ωB97M-V//r²SCAN+rVV10 run on Zr(NMe2)4 adsorbed on α-cristobalite SiO2(101) with 4.9 Si-CH3 per nm², molecular adsorption, coverage 0.61 nm⁻² (remark: not checked against measurements) finished: adsorption energy (negative if bound) = -0.66 eV
HSE06-D3//r²SCAN+rVV10 run on WOCl₄/Si(100) adsorption system, bare p(2×2) substrate with buckled dimers, molecular adsorption, coverage 0.85 nm⁻² (remark: the same calculation in r2SCAN+rVV10 missed its lab check; not fully relaxed; at best metastable, as a reacted form is lower in r2SCAN+rVV10) finished: adsorption energy (negative if bound) = -3.14 eV
ωB97M-V//r²SCAN+rVV10 run on SiMe3Cl adsorbed on hydroxylated monoclinic HfO2(001), with 7.6 bridging OH per nm², coverage 0.95 per nm², intact (remark: not checked against measurements; at best metastable, as a reacted form is lower in r2SCAN+rVV10) finished: adsorption energy (negative if bound) = -0.71 eV